Computed values

compound, symmetry, system, theory, volume [Å³ per atom]
monoclinic ordered W0.8Mo0.2N, "Cm, monoclinic", -, DFT (r2SCAN), 10.2
orthorhombic VMgNaO4, "Cmcm, orthorhombic", -, DFT-PBEsol, 11.9
monoclinic Sb2RuAlO6, "C2/m, monoclinic", at 6 GPa, DFT-PBEsol, 11.2
monoclinic ordered W0.375Mo0.625N, "Pm, monoclinic", -, DFT (r2SCAN), 10.0